| compound | symmetry | system | lab value | functional | remark | result |
|---|---|---|---|---|---|---|
| BaRuPF | P4/nmm | +2% uniaxial strain parallel to [100] | - | r2SCAN | - | density of electronic states g(E) within roughly 0.2 eV on either side of the Fermi level 0.271 states/eV per atom; strain energy 2.879 meV per atom; uniaxial stress (+ tensile, − compressive) 2.306 GPa |
| ordered Sr0.5Ca0.5MgAg2 | Pmm2 | biaxially strained by +2.4% in the (010) plane, cell otherwise fixed | - | r2SCAN | - | density of electronic states g(E) within roughly 0.2 eV on either side of the Fermi level 0.451 states/eV per atom; strain energy 6.972 meV per atom; average in-plane stress (tensile positive) 1.876 GPa |
| B2 RhAl | Pm-3m | -2% biaxial strain in the (110) plane | - | TPSS | - | density of electronic states g(E) within roughly 0.2 eV on either side of the Fermi level 0.294 states/eV per atom; average electron speed at the Fermi level 5.327 10⁵ m/s; strain energy 14.22 meV per atom; average in-plane stress (tensile positive) -8.922 GPa |
| KAsSe3 | Immm | - | - | mBEEF | doubtful: it includes the strain energy of another functional's geometry | enthalpy of formation -0.5 eV atom⁻¹ |
| GdInSe2 | R-3m | - | - | PBEsol | - | density ρ 6.455 g/cm³; ⟨dNN⟩ 2.958 Å; a-axis lattice constant 4.104 Å; c-axis lattice parameter 22.75 Å; average In-site bond length (6 nearest neighbors) 3.211 Å |
| Tl2NbO3F | I4mm | uniaxial [100] strain of -1.5%, laterally clamped | - | M06-2X | - | theoretical band-gap energy 5.8 eV |
| LuScNb2Si2 | Pmma | - | - | PET-OMAD-S (machine-learned potential) | doubtful: the cells may differ in a second way, such as a distortion that only some of them made, so their differences needn't come from the stated change | E − E(P4mm ordering) -0.684 meV per atom |
| C12H12Cl4N2Pt | P-1 | - | - | HSE06+D3(BJ) | doubtful: it includes the strain energy of another functional's geometry | enthalpy of formation -0.2 eV atom⁻¹ |
| RuCo3Ni2 | Amm2 | - | - | PBEsol | - | magnetic moment per atom 1.0 μB/atom |
| TiSi2 | P6_422 | - | TiSi2 (Fddd): formation enthalpy = -0.62 eV/atom (298 K) | HSE06 | doubtful: it includes the strain energy of another functional's geometry | enthalpy of formation -0.6 eV atom⁻¹ |
| ordered Hf0.5Zr0.5Se2 | P2/m | - | - | HSE06 | doubtful: it includes the strain energy of another functional's geometry | enthalpy of formation -1.5 eV atom⁻¹ |
| Zr3GeP | P-1 | - | - | r2SCAN | - | enthalpy of formation -1.0 eV atom⁻¹ |
| Pb2ZnWO6 | Fm-3m | - | - | PET-OMAD-S (machine-learned potential) | - | longitudinal wave velocity of the polycrystalline aggregate 4.601 km s⁻¹; polycrystalline transverse sound velocity 2.167 km s⁻¹; Debye temperature derived from elastic moduli 311.4 K |
| Y4Au3Zn | P4/mmm | -1% biaxial strain in the (001) plane | - | r2SCAN | - | atomic volume 23 A^3/atom |
| MnWSe4 | P2/c | - | - | r2SCAN | - | magnetic moment per atom 0.5 μB/atom |
| 3R delafossite YCuO2 | - | +2% equibiaxial strain in (0001) | - | r2SCAN | - | atomic volume 16 A^3/atom |